{"formula": "dissociation of an isolated AsF2Br molecule into AsFBr and F⁻ upon capture of a free electron", "xc": "PBE0-D3(BJ)//ωB97X-D3(BJ)", "remark": "not checked against measurements", "0 K thermochemical threshold energy [eV]": 1.33}
{"formula": "Cu (111), bare", "case": "reaction [C5H7O2]* + HfCp2Cl2 → Cl* + [C5H7O2]Hf(C5H5)2Cl* (HfCp2Cl2 = dichlorobis(cyclopentadienyl)hafnium) at a full inhibitor layer of acetylacetone (enol) (bound by Hacac → C5H7O2* + ½ H2; 2.7 per nm²), at a gas pressure of 10 Pa, in a 1.48 nm² simulation cell", "xc": "transition-state theory on optB88-vdW//r2SCAN+rVV10", "remark": "not checked against measurements; a higher saddle may lie on the way; an unconfirmed saddle; with estimated vibrations", "Arrhenius activation energy referenced to the adsorbed state at 250 °C [eV]": 0.87, "lg(k/s⁻¹) for the reaction starting from the adsorbed state, 250 °C": 4.2, "log10 of the forward turnover frequency in s⁻¹ at 250 °C, neglecting the reverse reaction": -0.5}
{"formula": "water-induced Y–O bond scission in aqueous YCl2(H2O)-OY(OH)2(H2O) (a molecular model of Y2O3)", "case": "hydrolysis in pure water, 3 additional explicit water molecules", "xc": "r2SCAN-D4/SMD//B3LYP-D4", "remark": "this method missed its lab check; the metal has fewer neighbors than in many solids, so may react far more easily than its film; the metal may hold too few waters; ωB97M-V's barriers on metals are below measured ones; forms with a further bridge, which can be much lower, were left out", "free energy of activation ΔG_act (25 °C, max. rise from reactants or any prior minimum) [kJ mol⁻¹]": 34.2, "log10(k_Eyring/s⁻¹) per bond at 25 °C in pure water": 6.8}
{"formula": "gaseous SiCl4(NHMe2)", "case": "name: tetrachloro(dimethylamine)silicon", "xc": "binary-encounter-Bethe (BEB) theory on Hartree-Fock orbitals with an ωB97M-V threshold", "remark": "not checked against measurements", "total electron impact ionisation cross-section at 12 eV [Å²]": 0.481, "total electron impact ionisation cross-section at 15 eV [Å²]": 2.55, "total electron impact ionisation cross-section at 20 eV [Å²]": 7.65, "total electron impact ionisation cross-section at 30 eV [Å²]": 15.1, "total electron impact ionisation cross-section at 50 eV [Å²]": 21.3, "total electron impact ionisation cross-section at 70 eV [Å²]": 22.5}
{"formula": "hydrogen-passivated silicon (110) surface outside the reaction site", "case": "reaction Si2H6(g) → SiH3* + SiH3* (dissociative adsorption) at two top atoms that surface each other across a trough (bare Si and bare Si), slab model with a 1.25 nm² lateral cell", "xc": "rev-vdW-DF2//r2SCAN+rVV10", "remark": "not checked against measurements", "ΔE_ads before reaction (negative if bound) [eV]": -0.29, "reaction energy from separated reactants to product [eV]": -2.37}
{"formula": "Ru-doped Σ5 (001) twist grain boundary in bcc Mo", "case": "one segregated atom for every 0.99 nm² of boundary", "xc": "r²SCAN", "remark": "this method missed its lab check", "E_seg at the most favorable segregation site, relative to a substitutional site in bulk Mo (negative if bound) [eV]": -1.13}
{"formula": "aminated monoclinic HfO2(001) with 3.8 × 10¹⁴ cm⁻² bridging NH2 and 3.8 × 10¹⁴ cm⁻² bridging OH", "case": "surface N atom (bonded to H and 2 Hf, and to Hf of the adsorbate; 0.1 Å below the adsorbate-free surface's top heavy atom) beside the adsorbed product of the step N-H* + Hf(NMe2)4 → N-Hf(NMe2)3* + HNMe2, surface coverage 0.95 nm⁻²", "xc": "r2SCAN ΔSCF on r2SCAN+rVV10 geometries", "remark": "its lab check passed, but had no case like this; the surface is metastable, as it has a lower form; the product may have lower forms", "BE(N 1s) relative to E_vac of the surface prior to adsorption (single-line experimental calibration) [eV]": 400.70}
{"formula": "Al3Ir", "sg": "P6_3/mmc", "case": "r2SCAN-relaxed structure", "xc": "PBEsol + Boltzmann transport with a constant mean free path", "remark": "the same calculation in r2SCAN missed its lab check", "effective carrier density derived from the magnitude of the averaged Hall coefficient at 295 K [×10²² cm⁻³]": 1.96, "carrier Hall mobility normalised to a mean free path of 1 nm at 295 K [cm²/(V s)]": 1.34}
{"formula": "amorphous Ga-Zn-O with Ga:Zn = 1:5", "case": "O atom (bonded to 1 Ga and 3 Zn at 1.87 to 2.08 Å), defect-free quenched configuration #1", "xc": "r²SCAN", "remark": "such values missed their lab check; a learned potential made the glass", "¹⁷O QCC (C_Q) [MHz]": -3.05, "ηQ": 0.45}
{"formula": "a-InGaZnO4 (low density, 5.53 g/cc)", "case": "O atom (bonded to 2 In and 1 Ga at 1.83 to 2.14 Å), defect-free quenched configuration #5", "xc": "r²SCAN", "remark": "such values missed their lab check; a learned potential made the glass", "¹⁷O QCC (C_Q) [MHz]": 3.78, "ηQ": 0.22}
{"formula": "gaseous AsF2", "case": "name: arsenic difluoride", "xc": "CCSD(T)//ωB97X-D3(BJ)", "remark": "not checked against measurements", "IP_vert [eV]": 9.21, "IP_ad [eV]": 9.02, "vertical first electron affinity [eV]": 0.95, "adiabatic electron affinity EA_ad [eV]": 1.15, "anion vertical detachment energy [eV]": 1.34}
{"formula": "gas-phase dissociation CrCp → Cr + Cp", "xc": "B2GP-PLYP-D3(BJ)//ωB97X-D3(BJ)", "remark": "not checked against measurements", "energy required to break the bond at T = 0 K [eV]": 2.52}
{"formula": "α-cristobalite SiO2(101) with 4.9 single silanols per nm²", "case": "reaction O-H* + Cu(acac)2 → O-Cu(acac)* + Hacac (first ligand exchange), 1.63 nm² cell", "xc": "HSE06-D3(BJ)//r2SCAN+rVV10", "remark": "not checked against measurements", "ΔE_ads before reaction (negative if bound) [eV]": -1.49, "reaction energy ΔE, separated reactants → separated products [eV]": 0.01, "reaction energy for the lowest-energy site found, between separated reactants and separated products [eV]": -0.04, "reaction energy excluding product desorption (separated reactants to adsorbed products) [eV]": -1.18, "energy of desorption of the gaseous product [eV]": 1.19}
{"formula": "net reaction WO2Cl2(g) + 5SiH2Cl2(g) = WSi2(s) + SiCl2(g) + 2SiO(g) + 10HCl(g)", "xc": "r2SCAN+rVV10//rev-vdW-DF2", "remark": "this method missed its lab check, putting depositions too far uphill", "reaction energy without zero-point or thermal corrections [eV]": 11.11, "thermodynamic driving force as ΔG of reaction at 200 °C, each gas at 1 bar [eV]": 6.54, "thermodynamic driving force as ΔG of reaction at 300 °C, each gas at 1 bar [eV]": 5.65, "thermodynamic driving force as ΔG of reaction at 400 °C, each gas at 1 bar [eV]": 4.76}
{"formula": "β-Ga2O3", "sg": "C2/m", "case": "substitutional Sn impurity at the Ga site (Sn_Ga), octahedrally coordinated Ga site, q = +1, defect density 1e20 cm⁻³, without phonon-carrier scattering", "xc": "PBEsol (partly with r2SCAN force constants) + T-matrix and Boltzmann transport", "remark": "the same calculation in r2SCAN missed its lab check on dopants that give free carriers; the defect's scattering is probably a little low; the longest shear waves are probably too slow", "mean phonon relaxation rate due to defect scattering at 1 THz [ns⁻¹]": 0.11}
{"formula": "gaseous GaMe(OH)2", "case": "name: dihydroxo(methyl)gallium", "xc": "ωB97M-V without VV10//ωB97X-D3(BJ)", "remark": "not checked against measurements", "isotropic static electronic polarizability [Å3]": 7.25}